First-principles data

## a Si dangling bond (backed by three C) with added Cl near the interface of SiO2 on the polar faces of 4H-SiC (model 3), 0.7 Å into the 4H-SiC from interface 1, the Si face, (0001), of 4H-SiC against SiO2
HISS results
remark: one site in one model; shallow levels aren't counted; a lower structure may be missing; its depth differs with its charge
most stable charge state from the VBM to the CBM of 4H-SiC: 0.00 e

## θ-Al₂O₃ (C2/m, #12), oxygen vacancy paired with hafnium at the aluminum position, charge 0, spin 1/2, on the Al site with 6 O at a mean 1.93 Å and the O site with 3 Al at a mean 1.79 Å, about Cs symmetry, nucleus: O with 3 Al at 1.79 to 2.03 Å and 1 Hf at 2.15 Å, 2.15 Å from the atom with the most spin, mean of 2 alike
HSE06 hybrid DFT results
¹⁷O A-tensor eigenvalue of smallest magnitude: 1.47 MHz
principal component of A(¹⁷O) with the second-largest magnitude: 1.55 MHz
¹⁷O A-tensor eigenvalue of largest magnitude: -5.01 MHz
core correction A_1c to the ¹⁷O Fermi-contact hyperfine coupling: 1.07 MHz

## alpha-cristobalite SiO₂ (101) surface carrying 4.9 × 10¹⁴ single silanols/cm², band of the Si-O stretch of OH bonded to Si (mixed with the bend of OH bonded to Si; motion of the slab's own bonds; the higher in wavenumber of 2 such; 3 modes per cell) at the reacting site after the step O-H* + HfCp2Me2 → O-Hf(C5H5)2Me* + CH4, 1.6 nm² cell
r²SCAN+rVV10 results
remark: such values missed their lab check in r2SCAN+rVV10; the product may have lower forms
intensity-weighted centroid of the harmonic frequencies: 977 1/cm

## cubic diamond (C), substitutional silicon dopant paired with a substitutional boron dopant, charge 0, spin 1/2, about C3v symmetry, nucleus: C with 4 C at 1.53 to 1.54 Å, 3.71 Å from the atom with the most spin, mean of 3 alike
DD-PBE0 on HSE06 geometries results
isotropic HFCC for ¹³C: 7.94 MHz
b(¹³C) (where A∥ = a + 2b): 1.88 MHz
integrated spin magnetization in the atom's Voronoi volume: 0.013 electrons